{"compound": "sapphire (alumina)", "system": "O-site As (As_O), μ_tot(q = +3) = 0 μB, μ_tot(q = +2) = 1 μB, q = +3 in a metastable atomic configuration", "method": "r²SCAN + one-dimensional multiphonon theory with HSE06 coupling", "remark": "it has rearranged away from the named sites; one charge is never the lowest (negative U); from an extrapolated curve; other routes probably dominate; such values missed their lab check badly, and real capture can be far faster", "direct multiphonon capture cross-section at 300 K (electron capture at charge +3) [cm²]": 3.4e-24}
{"compound": "wurtzite gallium nitride", "space_group": "No. 186", "system": "Zn-Li pair (Zn_Ga–Li_Ga), total magnetic moment 2 μB for q = +1 and 1 μB for q = 0", "method": "HISS + one-dimensional multiphonon theory with HSE06 coupling", "remark": "such values missed their lab check badly, and real capture can be far faster", "direct multiphonon capture cross-section at 300 K (hole capture at charge 0) [cm²]": 1e-15}
{"compound": "monoclinic hafnium oxide", "space_group": "No. 14", "system": "O-H pair (O_i–H_i), μ_tot(q = -2) = 1 μB, μ_tot(q = -3) = 0 μB, q = -2 in a metastable atomic configuration", "method": "HISS + one-dimensional multiphonon theory with HSE06 coupling", "remark": "one charge is never the lowest (negative U); the pair isn't bound at some charges; such values missed their lab check badly, and real capture can be far faster", "direct multiphonon capture cross-section at 300 K (electron capture at charge -2) [cm²]": 7.9e-20}
{"compound": "silicon-I", "system": "O-F pair (O_i–F_i), μ_tot(q = 0) = 1 μB, μ_tot(q = -1) = 0 μB, q = 0 in a metastable atomic configuration", "method": "HISS + one-dimensional multiphonon theory with HSE06 coupling", "remark": "one charge is never the lowest (negative U); from an extrapolated curve; near or past the s-wave limit, so it only shows fast capture; such values missed their lab check badly, and real capture can be far faster", "direct multiphonon capture cross-section at 300 K (hole capture at charge -1) [cm²]": 8.1e-13}
{"compound": "beta-silicon carbide", "system": "Si-site vanadium, total magnetic moment 0 μB for q = +1 and 1 μB for q = 0", "method": "HISS + one-dimensional multiphonon theory with HSE06 coupling", "remark": "other routes probably dominate; such values missed their lab check badly, and real capture can be far faster", "direct multiphonon capture cross-section at 300 K (hole capture at charge 0) [cm²]": 7.4e-23}